DFT results

crystal  system  functional  remark  result
germanium-doped silicon (Fd-3m) with a substitutional dopant concentration of 2.3×10²⁰ cm⁻³ (0.463 at.%)  periodic array of neutral dopants, at the undoped r2SCAN lattice, no spin-orbit coupling  TASK on r²SCAN geometries  not checked against measurements; the relaxation didn't fully converge  band velocity relative to the undoped band's (corrected for the array's band folding, conduction band, at the level that one electron per dopant would reach) 1; spectral weight kept by the unfolded band (conduction band, at the level that one electron per dopant would reach) 100 %; share of the band on Ge (conduction band, at the level that one electron per dopant would reach) 0.6 %; share of the band on the replaced atom before doping (conduction band, at the level that one electron per dopant would reach) 0.5 %
aluminum-doped silicon (Fd-3m) with a substitutional dopant concentration of 2.3×10²⁰ cm⁻³ (0.463 at.%)  periodic array of neutral dopants, at the undoped r2SCAN lattice, no spin-orbit coupling  r2SCAN  not checked against measurements  band velocity relative to the undoped band's (corrected for the array's band folding, at the Fermi surface) 0.96; spectral weight kept by the unfolded band (at the Fermi surface) 89 %; share of the band on Al (at the Fermi surface) 1.9 %; share of the band on the replaced atom before doping (at the Fermi surface) 0.5 %
heavily N-doped diamond (Fd-3m, doping concentration 1.4 × 10²¹ cm⁻³, 0.781% of C lattice sites)  periodic array of neutral dopants, at the undoped r2SCAN lattice, site symmetry 3m, no spin-orbit coupling  HSE06 on r²SCAN geometries  not checked against measurements  band velocity relative to the undoped band's (corrected for the array's band folding, conduction band, at the level that one electron per dopant would reach) 0.97; spectral weight kept by the unfolded band (conduction band, at the level that one electron per dopant would reach) 72 %; share of the band on N (conduction band, at the level that one electron per dopant would reach) 2.8 %; share of the band on the replaced atom before doping (conduction band, at the level that one electron per dopant would reach) 0.8 %
β-Ga2O3 (C2/m) with In on 2.5% of the Ga sites (9.5×10²⁰ cm⁻³)  periodic array of neutral dopants, site beside 6 O, at the undoped r2SCAN lattice, no spin-orbit coupling  HSE06 on r²SCAN geometries  not checked against measurements  band velocity relative to the undoped band's (corrected for the array's band folding, conduction band, at the level that one electron per dopant would reach) 1; spectral weight kept by the unfolded band (conduction band, at the level that one electron per dopant would reach) 99 %; share of the band on In (conduction band, at the level that one electron per dopant would reach) 1.9 %; share of the band on the replaced atom before doping (conduction band, at the level that one electron per dopant would reach) 1.3 %
heavily doped InAs (F-43m) with 1.56% substitution of As by Si ([Si] = 2.8×10²⁰ cm⁻³)  periodic array of neutral dopants, at the undoped r2SCAN+rVV10 lattice, no spin-orbit coupling  r2SCAN  not checked against measurements  band velocity relative to the undoped band's (corrected for the array's band folding, at the Fermi surface) 0.97; spectral weight kept by the unfolded band (at the Fermi surface) 91 %; share of the band on Si (at the Fermi surface) 3.3 %; share of the band on the replaced atom before doping (at the Fermi surface) 1.2 %
Al-doped 3C-SiC (F-43m) with 3.12% of the Si sites substituted (1.5×10²¹ cm⁻³)  periodic array of neutral dopants, at the undoped r2SCAN lattice, no spin-orbit coupling  r2SCAN  not checked against measurements  band velocity relative to the undoped band's (corrected for the array's band folding, at the Fermi surface) 0.95; spectral weight kept by the unfolded band (at the Fermi surface) 86 %; share of the band on Al (at the Fermi surface) 2.8 %; share of the band on the replaced atom before doping (at the Fermi surface) 0.8 %
In-doped Si3Ge (P-4m2, 1.56% of Ge sites substituted, 1.9×10²⁰ cm⁻³)  ordered alloy, periodic array of neutral dopants, at the undoped r2SCAN lattice, no spin-orbit coupling  TASK on r²SCAN geometries  not checked against measurements; the mass is rough, as the band is strongly mixed  band velocity relative to the undoped band's (corrected for the array's band folding, at the Fermi surface) 0.94
InP (F-43m) with Mg on 6.25% of the In sites (1.2×10²¹ cm⁻³)  periodic array of neutral dopants, at the undoped r2SCAN+rVV10 lattice, no spin-orbit coupling  TASK on r²SCAN geometries  not checked against measurements  band velocity relative to the undoped band's (corrected for the array's band folding, at the Fermi surface) 0.93; spectral weight kept by the unfolded band (at the Fermi surface) 95 %; share of the band on Mg (at the Fermi surface) 0.6 %; share of the band on the replaced atom before doping (at the Fermi surface) 1.6 %
heavily doped InP (F-43m) with 3.7% substitution of In by Mg ([Mg] = 7.3×10²⁰ cm⁻³)  periodic array of neutral dopants, at the undoped r2SCAN+rVV10 lattice, no spin-orbit coupling  TASK on r²SCAN geometries  not checked against measurements  band velocity relative to the undoped band's (corrected for the array's band folding, at the Fermi surface) 0.95; spectral weight kept by the unfolded band (at the Fermi surface) 98 %; share of the band on Mg (at the Fermi surface) 0.4 %; share of the band on the replaced atom before doping (at the Fermi surface) 0.9 %
monoclinic β-Ga2O3 (C2/m) with 8.33% of the Ga atoms replaced by Al (3.2×10²¹ cm⁻³)  periodic array of neutral dopants, site beside 6 O, at the undoped r2SCAN lattice, site symmetry m, no spin-orbit coupling  HSE06 on r²SCAN geometries  not checked against measurements; another form is close in energy, and other methods may prefer it  band velocity relative to the undoped band's (corrected for the array's band folding, conduction band, at the level that one electron per dopant would reach) 0.98; spectral weight kept by the unfolded band (conduction band, at the level that one electron per dopant would reach) 98 %; share of the band on Al (conduction band, at the level that one electron per dopant would reach) 1.2 %; share of the band on the replaced atom before doping (conduction band, at the level that one electron per dopant would reach) 4.1 %
Fd-3m germanium host with indium impurities at 3.12% occupancy of the Ge site (1.4×10²¹ cm⁻³)  periodic array of neutral dopants, at the undoped r2SCAN lattice, no spin-orbit coupling, conduction band edge taken at L  TASK on r²SCAN geometries  not checked against measurements  band velocity relative to the undoped band's (corrected for the array's band folding, at the Fermi surface) 0.99; spectral weight kept by the unfolded band (at the Fermi surface) 80 %; share of the band on In (at the Fermi surface) 7.4 %; share of the band on the replaced atom before doping (at the Fermi surface) 3.1 %
thallium-doped germanium (Fd-3m) with a substitutional dopant concentration of 6.8×10²⁰ cm⁻³ (1.56 at.%)  periodic array of neutral dopants, at the undoped r2SCAN lattice, no spin-orbit coupling, conduction band edge taken at L  r2SCAN  not checked against measurements  band velocity relative to the undoped band's (corrected for the array's band folding, at the Fermi surface) 0.99; spectral weight kept by the unfolded band (at the Fermi surface) 81 %; share of the band on Tl (at the Fermi surface) 5.6 %; share of the band on the replaced atom before doping (at the Fermi surface) 1.6 %